Calculated properties

Q: What does r2SCAN+rVV10 give for NiPtTe₂ (R3m, #160)?
A: The lattice strain on going from bulk to free-standing monolayer is -1.6 %, the centre-to-centre layer separation in the crystal is 6.56 Å and the shortest interlayer contact distance d_min is 3.62 Å.

Q: What does r2SCAN+rVV10 give for Pd₂IrTe₆ (P3̄1m, #162)?
A: The lattice strain on going from bulk to free-standing monolayer is -3.6 %, the centre-to-centre layer separation in the crystal is 5.23 Å and the shortest interlayer contact distance d_min is 3.39 Å.

Task: estimate the r2SCAN+U+rVV10 result for Mg₃VCl₈ (R3̄m, #166).
Answer: lattice strain on going from bulk to free-standing monolayer 0.0 %, centre-to-centre layer separation in the crystal 5.83 Å and shortest interlayer contact distance d_min 3.73 Å

Q: What does r2SCAN+rVV10 give for CrTiV₂O₁₀ (P4̄m2, #115)?
A: The lattice strain on going from bulk to free-standing monolayer is -0.8 %, the centre-to-centre layer separation in the crystal is 4.12 Å and the shortest interlayer contact distance d_min is 2.54 Å.

Q: What does r2SCAN+rVV10 give for Cd(SH)Br (P63mc)?
A: The lattice strain on going from bulk to free-standing monolayer is -0.5 %, the centre-to-centre layer separation in the crystal is 5.97 Å and the shortest interlayer contact distance d_min is 2.98 Å.

Q: What does r2SCAN+rVV10 give for Ba6PtP2 (C2/m)?
A: The lattice strain on going from bulk to free-standing monolayer is 0.9 %, the centre-to-centre layer separation in the crystal is 7.82 Å and the shortest interlayer contact distance d_min is 5.14 Å.

Q: What does r2SCAN+rVV10 give for Nb2CSe2 (P-3m1)?
A: The lattice strain on going from bulk to free-standing monolayer is 0.0 %, the centre-to-centre layer separation in the crystal is 9.08 Å and the shortest interlayer contact distance d_min is 3.72 Å.

Q: What does r2SCAN+rVV10 give for Mg₂Ga₂Se₂S₃ (P3̄m1, #164)?
A: The lattice strain on going from bulk to free-standing monolayer is 0.0 %, the centre-to-centre layer separation in the crystal is 15.53 Å and the shortest interlayer contact distance d_min is 3.97 Å.

Q: What does r2SCAN+rVV10 give for BiPd₂Te₂ (P6₃/mmc, #194)?
A: The lattice strain on going from bulk to free-standing monolayer is 0.0 %, the centre-to-centre layer separation in the crystal is 7.83 Å and the shortest interlayer contact distance d_min is 3.47 Å.

Task: estimate the r2SCAN+rVV10 result for Y₃Zr₂N₄ (P3̄m1, #164).
Answer: lattice strain on going from bulk to free-standing monolayer -0.3 %, centre-to-centre layer separation in the crystal 13.97 Å and shortest interlayer contact distance d_min 3.73 Å

Task: estimate the r2SCAN+rVV10 result for GeBSe₄ (I4₁/a, #88).
Answer: lattice strain on going from bulk to free-standing monolayer -0.3 %, centre-to-centre layer separation in the crystal 5.79 Å and shortest interlayer contact distance d_min 3.70 Å

Q: What does r2SCAN+rVV10 give for MnPS₃ (manganese phosphorus trisulfide) (C2/m, #12)?
A: The lattice strain on going from bulk to free-standing monolayer is 0.0 %, the centre-to-centre layer separation in the crystal is 6.48 Å and the shortest interlayer contact distance d_min is 3.78 Å.

Q: What does r2SCAN+rVV10 give for Co₂VS₃ (P2₁/m, #11)?
A: The lattice strain on going from bulk to free-standing monolayer is 0.0 %, the centre-to-centre layer separation in the crystal is 5.68 Å and the shortest interlayer contact distance d_min is 3.48 Å.

Q: What does r2SCAN+rVV10 give for AlRhCl₆ (C2, #5)?
A: The lattice strain on going from bulk to free-standing monolayer is 0.0 %, the centre-to-centre layer separation in the crystal is 5.75 Å and the shortest interlayer contact distance d_min is 3.61 Å.

Q: What does r2SCAN+rVV10 give for Ba₂Ni (P6₃mc, #186)?
A: The lattice strain on going from bulk to free-standing monolayer is 0.4 %, the centre-to-centre layer separation in the crystal is 7.30 Å and the shortest interlayer contact distance d_min is 4.74 Å.

Q: What does r2SCAN+rVV10 give for In₃SeCl₇ (P3m1, #156)?
A: The lattice strain on going from bulk to free-standing monolayer is 0.2 %, the centre-to-centre layer separation in the crystal is 6.01 Å and the shortest interlayer contact distance d_min is 3.59 Å.

Task: estimate the r2SCAN+rVV10 result for Ba₄N₂F (R3̄m, #166).
Answer: lattice strain on going from bulk to free-standing monolayer -0.4 %, centre-to-centre layer separation in the crystal 14.20 Å and shortest interlayer contact distance d_min 5.21 Å

Task: estimate the r2SCAN+rVV10 result for La₂GeBrCl (P3m1, #156).
Answer: lattice strain on going from bulk to free-standing monolayer -0.8 %, centre-to-centre layer separation in the crystal 9.28 Å and shortest interlayer contact distance d_min 3.68 Å

Q: What does r2SCAN+rVV10 give for BaIrSi (P4/nmm, #129)?
A: The lattice strain on going from bulk to free-standing monolayer is 0.0 %, the centre-to-centre layer separation in the crystal is 9.80 Å and the shortest interlayer contact distance d_min is 4.98 Å.

Q: What does r2SCAN+rVV10 give for Ge₄P₃ (R3̄m, #166)?
A: The lattice strain on going from bulk to free-standing monolayer is -1.3 %, the centre-to-centre layer separation in the crystal is 10.81 Å and the shortest interlayer contact distance d_min is 2.95 Å.

Task: estimate the r2SCAN+rVV10 result for SrBi₂As₂ (R3̄m, #166).
Answer: lattice strain on going from bulk to free-standing monolayer -2.4 %, centre-to-centre layer separation in the crystal 8.23 Å and shortest interlayer contact distance d_min 3.51 Å

Task: estimate the r2SCAN+rVV10 result for Nb₃S₄ (P3̄m1, #164).
Answer: lattice strain on going from bulk to free-standing monolayer 0.0 %, centre-to-centre layer separation in the crystal 12.76 Å and shortest interlayer contact distance d_min 3.54 Å

Task: estimate the r2SCAN+rVV10 result for TaNbCSe₂ (P3m1, #156).
Answer: lattice strain on going from bulk to free-standing monolayer 0.0 %, centre-to-centre layer separation in the crystal 9.07 Å and shortest interlayer contact distance d_min 3.73 Å

Task: estimate the r2SCAN+rVV10 result for Hf₂SbTe₂ (R3̄m, #166).
Answer: lattice strain on going from bulk to free-standing monolayer 0.0 %, centre-to-centre layer separation in the crystal 10.10 Å and shortest interlayer contact distance d_min 3.99 Å